monoclinic Ca2MgRuO6 (space group C2/m, monoclinic), substitutional strontium impurity at the magnesium site, 1 in 4
functional: PBEsol
substitution energy: 1.29 eV

monoclinic Mg2Zn5O7 (space group C2/m, monoclinic), substitutional aluminum impurity at the zinc site (site 1 of 3), 1 in 15
functional: PBEsol
remark: doubtful
substitution energy: -2.09 eV

Y2CuGa (space group P4/mmm), Sn substituting for Ga, 1 in 8
functional: PET-OMAD-S (machine-learned potential)
substitution energy: -0.20 eV

Sr2Zn4AlSn3 (space group C222), In substituting for Zn (site 2 of 3), 1 in 12
functional: r2SCAN
substitution energy: 0.29 eV

gray antimony (Sb), platinum on a lattice site, 1 in 32
functional: r2SCAN+SOC
remark: doubtful: it includes the strain energy of another functional's geometry
substitution energy: 0.23 eV

15R-zinc sulfide, substitutional gold impurity at the zinc site (site 4 of 5), 1 in 15
functional: PBEsol
substitution energy: 2.66 eV

orthorhombic ZrPdSi (space group Pnma, orthorhombic), substitutional cadmium impurity at the palladium site, 1 in 8
functional: HSE06
substitution energy: 2.63 eV

trigonal NbSn4S6Se4 (space group P3m1, trigonal), substitutional tellurium impurity at the selenium site (site 3 of 4), 1 in 12
functional: PET-OMat-S (machine-learned potential)
remark: doubtful: it includes the strain energy of another functional's geometry
substitution energy: 0.65 eV